Task: estimate the scalar-relativistic r2SCAN result for a free pair of neutral titanium and bromine atoms (spin-polarized (unrestricted), lowest state found).
Answer: expectation value of the total spin-squared operator S² at r = 2 Å 3.76 and expectation value of the total spin-squared operator S² at r = 2.2 Å 3.76

Q: What does scalar-relativistic r2SCAN give for a free pair of neutral helium and nitrogen atoms (spin-polarized (unrestricted), lowest state found)?
A: The number of unpaired electrons (nα − nβ) at r = 2 Å is 3, the number of unpaired electrons (nα − nβ) at r = 2.2 Å is 3, the number of unpaired electrons (nα − nβ) at r = 2.4 Å is 3 and the number of unpaired electrons (nα − nβ) at r = 2.6 Å is 3.

Task: estimate the r2SCAN on r2SCAN+rVV10 geometries result for the reaction Si-H + CH3OH → Si-OCH3 + H2 of one molecule with one Si-H bond in amorphous SiCN:H with a hydrogen content of 39 at.% (simulation cell Si36N22C28H54) (r(Si–H) = 1.5 Å, one bond selected for low ETS, attacked Si CN = 2 (H) + 1 (N) + 1 (C), leaving H CN = 1 (Si)) (remark: the same calculation in r2SCAN+rVV10 missed its lab check on reaction energies; the glass is a bond-switching model).
Answer: reaction energy (relative to the gas-phase molecule and pristine glass, by-product in the gas phase, negative if exothermic) -0.88 eV

Task: estimate the r2SCAN+rVV10 result for tetrakis(dimethylamido)hafnium adsorbed on a full inhibitor layer of pyrrole (bound by pyrrole + OH* → C4H4N* + H2O; 3.3 per nm²), less one molecule per cell, on amorphous HfO2 with 6.7×10¹⁴ OH/cm² (surface cell area 1.19 nm²) (remark: not checked against measurements; one patch of a glass that a learned potential made).
Answer: adsorption energy for molecular (undissociated) adsorption, negative if favorable -1.20 eV

Task: estimate the PBE0-D3(BJ)//ωB97X-D3(BJ) result for the gas-phase dissociative ionization e⁻ + SeCl(NEtMe) → Se(NEtMe)⁺ + Cl + 2 e⁻ (remark: not checked against measurements).
Answer: thermochemical threshold at 0 K 10.22 eV

Q: What does rev-vdW-DF2 give for the reaction Ru(acac)2(CO)2(g) + 3/2 CH3OH(g) → Ru(s) + Hacac(g) + 3 CH3CHO(g) + 5/2 CO(g) (Hacac: acetylacetone (enol), acac: acetylacetonate) (remark: this method missed its lab check, putting depositions too far uphill)?
A: The ZPE-uncorrected reaction energy (electronic energies only) is 3.65 eV, the reaction Gibbs energy at 200 °C with all gaseous species at partial pressures of 1 bar is 0.07 eV, the reaction Gibbs energy at 300 °C with all gaseous species at partial pressures of 1 bar is -0.59 eV and the reaction Gibbs energy at 400 °C with all gaseous species at partial pressures of 1 bar is -1.24 eV.

Q: What does r2SCAN give for Cu substituting for Al at the Σ9 (221)[1-10] symmetric tilt grain boundary in CsCl-type RuAl (1.25 solute atoms per nm²)?
A: The shortest Cu-Ru contact is 2.53 Å, the shortest Cu-Al contact is 2.61 Å, the Bader-analysis charge state of the copper solute (negative = electrons gained) is -0.04 e and the extra boundary-normal displacement of the grains compared with the clean boundary (positive = expansion) is -0.02 Å.

Q: What does r2SCAN+rVV10 on rescaled r2SCAN geometries give for a fluorine interstitial defect in tungsten mononitride [Pm-3m] (F kicks out one N and occupies its site, F2 partial pressure of 1 bar, neglecting compound formation) (remark: not checked against measurements; the lowest interstitial has a host atom off its site, which may take a high barrier to reach; in the undisturbed crystal it would dissolve less, bind to vacancies much more strongly and perhaps move faster; beyond the dilute limit, so only a formal value)?
A: The log10 of the equilibrium concentration of dissolved F in atoms per host atom at 100 °C is 12.6, the log10 of the equilibrium concentration of dissolved F in atoms per host atom at 400 °C is 5.2 and the log10 of the equilibrium concentration of dissolved F in atoms per host atom at 800 °C is 1.9.

Task: estimate the HSE06 on r2SCAN geometries result for an O atom (bonded to 1 In, 1 Ga and 1 Zn; 3.70 Å from the defect) at an O vacancy holding two H (charge 0; as two H on metals; the missing O was bonded to 1 Ga and 2 Zn; nearest metals Zn at 1.8 Å, Zn at 1.9 Å, Ga at 2.4 Å, Zn at 3.3 Å and Ga at 3.3 Å) in amorphous phase of In-Ga-Zn-O with 1:1:4 cation stoichiometry (remark: such values missed their lab check; a learned potential made the glass).
Answer: ¹⁷O quadrupole coupling C_Q (eQV_zz/h) 5.28 MHz

Q: What does r2SCAN+rVV10 give for a 5-atom Bi cluster on monolayer h-BN (unreacted with the surface) (remark: this method missed its lab check; the program warned about an electronic state)?
A: The energy of the heaped or upright form less the flat-lying form is -0.92 eV.

Q: What does r2SCAN give for an O atom (bonded to 3 In and 1 Zn; 2.75 Å from the defect) at interstitial H (charge -1; as a hydroxyl; nearest metals Zn at 2.5 Å, Ga at 2.5 Å, Zn at 2.5 Å, In at 2.6 Å and In at 2.8 Å) in amorphous In-Ga-Zn oxide (In:Ga:Zn = 3:1:1) (remark: not checked against measurements; a learned potential made the glass; it may ionize in a larger cell; metals trap two of the electrons, and in HSE06 such forms are almost never as stable as charge +1; includes a lasting rearrangement of the glass; without the cell's charged background, about 0.2 eV higher per unit of positive charge; with the core hole its sign may differ)?
A: The O 1s BE shift (initial state only) vs. mean O BE of the defect-free film is 0.09 eV and the O 1s binding energy shift without final-state effects, relative to the same atom in the absence of the defect is -0.12 eV.

Task: estimate the r2SCAN+rVV10 result for La-doped tetragonal (P42/nmc) HfO2 with La on 6.25% of cation sites and compensating vacancies on 1.56% of O sites (in-plane lattice fixed to the polar phase's (111) plane at -1% biaxial strain, most stable orientation of this phase, one Hf30La2O63 special quasirandom structure) (remark: this method missed its lab check; the tetragonal cell is distorted, and is tetragonal only on average).
Answer: direction-averaged clamped-strain static permittivity 30.7, out-of-plane static permittivity at fixed strain, fourfold axis about 55° from the film normal 34.0, smallest eigenvalue of the static εr tensor at zero strain change 23.4, intermediate principal value of the clamped static dielectric tensor 29.9 and largest eigenvalue of the static dielectric tensor at fixed strain 38.6

Task: estimate the PBEsol + SOC + Landauer transport result for the asymmetric 44.4° grain boundary (1 -11 5)/(-1 -1 1) (Σ21) in bcc W (remark: the same calculation in r2SCAN missed its lab check; a form of nearly equal energy has another resistance).
Answer: areal resistance 1.41 fΩ m², mean reflection coefficient for electrons arriving from the (1 -11 5) grain 52.9 %, mean reflection coefficient for electrons arriving from the (-1 -1 1) grain 52.7 % and area-normalised Landauer conductance, G/A 0.3739 ×10¹⁵ S/m²

Q: What does transition-state theory on RPBE//r2SCAN+rVV10 give for the etch step *La + *OH + HBr(g) → *La-Br + H2O(g) (HBr turning OH into H2O) on hydroxylated hexagonal La2O3(0001), with 10.0 OH per nm² (1.20 nm² supercell) (remark: not checked against measurements; a higher saddle may lie on the way; a lower path may exist; the products lie above the transition state; the saddle covers only a later part of the step; the saddle may be that of another motion; the surface has many forms, and lower ones may exist; the surface is metastable, as it has a lower form)?
A: The log10 of the rate constant for crossing the barrier from the initial state, in s⁻¹, at 25 °C is 4.9, the log10 of the rate constant for crossing the barrier from the initial state, in s⁻¹, at 250 °C is 8.4 and the log10 of the rate constant for crossing the barrier from the initial state, in s⁻¹, at 600 °C is 10.3.

Q: What does r2SCAN-D4//PBE0-D3(BJ) give for the gas-phase reaction Mo(C4H6)(CO)4 → Mo(CO)4 + butadiene (C4H6: butadiene) (remark: not checked against measurements)?
A: The reaction enthalpy for bond cleavage at 298 K is 199.6 kJ mol⁻¹.

Task: estimate the rev-vdW-DF2 result for a stack of α-In2Se3-type In2S3 (fourfold side up), α-In2Se3-type In2S3 (fourfold side down) and α-In2Se3-type In2S3 (fourfold side up) (bottom to top) in AcBbA BcCaB CbAaC stacking (stacking listed bottom to top, anions in uppercase) (remark: not checked against measurements).
Answer: vdW gap d_vdW between layers 1 and 2 from the bottom (atomic plane to atomic plane) 2.958 Å and vdW gap d_vdW between layers 2 and 3 from the bottom (atomic plane to atomic plane) 2.892 Å

Q: What does B2GP-PLYP-D3(BJ)//ωB97X-D3(BJ) give for e + Ta(CF3)Cl4 → CF3 + TaCl4+ + 2e (dissociative ionization, gas phase) (remark: not checked against measurements)?
A: The thermochemical threshold at 0 K is 9.21 eV.

Task: estimate the DLPNO-CCSD(T)/CBS//B3LYP-D4 plus ωB97M-V/SMD solvation result for the aqueous cleavage of the Si-H bond of Si(SiH3)(NH2)(OH)-H (a cluster model of silicon with nitrogen) by HF2⁻ (with 3 extra explicit water molecules and 1 M etchant, via an associative route) (remark: this method missed its lab check; the change with temperature is unreliable; probably overstates the barrier, as another protonated group would leave first).
Answer: decadic logarithm of the Eyring–Polanyi rate per bond in s⁻¹ at 80 °C with etchant at 1 mol dm⁻³ 0.8

Q: What does rev-vdW-DF2 give for an adlayer of atomic H on Si/Ti-terminated Ti5Si3(0001) (1.44 nm² cell) (remark: not checked against measurements; lies above a mixture of thinner and denser layers in rev-vdW-DF2; the program warned about an electronic state)?
A: The adlayer formation energy per adsorbate at 10.4/nm², with gas-phase H2 as the reference state is -0.50 eV and the adlayer formation energy per adsorbate at 16.7/nm², with gas-phase H2 as the reference state is -0.35 eV.

Task: estimate the rev-vdW-DF2 result for Mo(CH2CHCHCH2)(CH2CHCHCH)* on Mo(110).
Answer: shortest Mo_ads–Mo_surf distance 2.37 Å, shortest adsorbate-to-substrate C–Mo bond distance 2.19 Å, shortest adsorbate-to-substrate H–Mo bond distance 2.11 Å, maximum C–C bond distance in the adsorbate 1.51 Å, internal C-H bond length of the adsorbate 1.14 Å and longest Mo-C bond length in the adsorbate 2.44 Å

Q: What does r2SCAN+rVV10 give for tetragonal (P42/nmc) HfO2 with Ti on 12.5% of the cation sites (clamped to the polar phase's (001) plane at -2% biaxial strain, in its own lowest orientation, one quasi-random Hf28Ti4O64 cell) (remark: this method missed its lab check; the tetragonal cell is distorted, and is tetragonal only on average)?
A: The direction-averaged clamped-strain static permittivity is 32.6, the out-of-plane static k value at fixed strain (4-fold axis perpendicular to the film plane) is 18.7, the smallest eigenvalue of the static εr tensor at zero strain change is 18.6, the intermediate principal value of the clamped static dielectric tensor is 33.7 and the largest eigenvalue of the static dielectric tensor at fixed strain is 45.5.

Task: estimate the rev-vdW-DF2 result for the CNH2 adsorbate on a Sc/Si-terminated ScSi(010) slab (bulk axes c < a < b) (remark: this method missed its lab check; the program warned about an electronic state).
Answer: energy of formation from CH4(g), NH3(g) and H2(g) 1.71 eV

Task: estimate the HSE06 on r2SCAN geometries result for an O atom (bonded to 3 In at 2.05 to 2.09 Å) (the lower in coupling of 2 such) in amorphous In2O3 (a-In2O3) (pristine structure from quench run 2) (remark: such values missed their lab check; a learned potential made the glass).
Answer: ¹⁷O quadrupole coupling C_Q (eQV_zz/h) 5.60 MHz

Task: estimate the PBEsol result for interstitial hydrogen diffusion in m-zirconium(IV) oxide (path: the lowest for long-range travel within one plane, charge -1) (remark: not checked against measurements).
Answer: ΔP_min, lowest principal value of the transition-state elastic dipole tensor less the orientational average of the ground-state one (P > 0 for expansion) -4.1 eV, middle eigenvalue of ΔP = P_saddle − ⟨P_ground state⟩, with ⟨ ⟩ the average over orientations (positive for lattice expansion) 0.1 eV and largest principal value of the saddle-point elastic dipole tensor relative to the orientationally averaged ground-state dipole tensor (positive for lattice expansion) 5.9 eV

Q: What does PBEsol ΔSCF on HSE06+D3(BJ) geometries give for a Hf atom (bonded to 8 O at 2.06 to 2.30 Å; 5.6 Å into the amorphous HfO2 from the interface) in a stack of amorphous HfO2 on monolayer MoS2 (remark: atoms' shifts narrowly missed their lab check; one small model of the interface; the frozen core made Hf's shifts 21% too large in test molecules)?
A: The Hf 4f core-level shift with respect to the mean binding energy in the a-HfO2 interior is 0.04 eV, the initial-state Hf 4f core-level shift with respect to the average line position inside the a-HfO2 is 0.07 eV and the final-state contribution to the Hf 4f core-level shift relative to the mean line inside the amorphous HfO2 is -0.03 eV.

Q: What does HISS give for V_N + H near the Si3N4/Si(001) interface (depth in Si = 0.1 Å, relative to interface 1) (remark: one site in one model; includes a wider rearrangement of the stack; not checked against measurements)?
A: The ΔE_pass (molecular H2 reference, EF at Si midgap, negative if exothermic) is -1.24 eV.

Task: estimate the r2SCAN+rVV10 result for a vacuum-separated Hf0.5Zr0.5O2 (110) slab containing 8 cation planes and constructed from the tetragonal structure (space group P42/nmc) (top and bottom each with 2 replacement(s) of one O by 2 F per 26 Å² cell, alternating atomic layers of Hf and Zr, (hkl) in the 3.6 × 3.6 × 5.2 Å setting) (remark: not checked against measurements; it may have no barrier to the lower form; only metastable).
Answer: magnitude of the in-plane cation off-centering relative to the anions at the slab center 0.104 Å and size of the out-of-plane polar shift between the cation and anion sublattices in the middle of the film 0.002 Å

Q: What does CCSD(T)//ωB97X-D3(BJ) give for the oxidative addition Co(CO)3(g) + H2(g) → CoH2(CO)3(g) (remark: the same calculation in ωB97M-V missed its lab check on transition metals' reaction enthalpies; a large T1 diagnostic; a species has a lower, rearranged form; the path may end in a higher isomer of the product)?
A: The ΔH_rxn at 298 K is -8.6 kJ mol⁻¹.

Q: What does r2SCAN give for a Ga atom (bonded to 5 O; 2.10 Å from the defect) at an O vacancy (charge +2; the missing O was bonded to 1 In, 1 Ga and 2 Zn; nearest metals Zn at 2.0 Å, Ga at 2.1 Å, Zn at 2.1 Å, In at 2.9 Å and Zn at 3.1 Å) in amorphous InGaZnO4 of low density (4.75 g/cm³) (remark: such values missed their lab check; a learned potential made the glass)?
A: The ⁷¹Ga NMR quadrupolar coupling parameter C_Q is 26.9 MHz and the quadrupolar asymmetry parameter ηQ is 0.33.

Task: estimate the r2SCAN+rVV10 result for Pt adatom on a free-standing 1H-MoSe2 monolayer with a V_Se2 column vacancy (top and bottom Se of the same column missing) (in its adsorbed configuration).
Answer: Bader charge on the Pt atom -0.45 e, Hirshfeld magnetic moment of Pt 0.00 μ_B, net spin moment 0 μ_B and closest Pt–Mo distance 2.62 Å

Q: What does r2SCAN-D4//ωB97X-D3(BJ) give for Cl atom elimination from CoF2Cl upon gas-phase electron capture to leave the CoF2⁻ anion (remark: not checked against measurements)?
A: The thermochemical threshold at 0 K is 0.62 eV.

Task: estimate the r2SCAN+rVV10 result for one Na atom on defect-free freestanding single-layer 1T-PtSe2 (in its adsorbed configuration) (remark: the spin state depends on the k-mesh).
Answer: Hirshfeld magnetic moment of Na 0.05 μ_B and net spin moment 1 μ_B